formula; symmetry; case; method; remark; result
tausonite (SrTiO3); -; Ba_Sr center; HSE06; a further charge may be stable; only stable charge state q 0.00 e
C; Fd-3m; Mo on C's site, charge -1, spin 1/2, about D2d symmetry, nucleus: C with 4 C at 1.50 to 1.56 Å, 2.59 Å from the atom with the most spin, mean of 8 alike; PBEsol on HSE06 geometries; -; "A_iso(¹³C) 10.6 MHz; dipolar ¹³C hyperfine coupling constant T (A∥ = a_iso + 2T) 1.26 MHz; spin density integrated over the atom's Voronoi cell 0.009 electrons"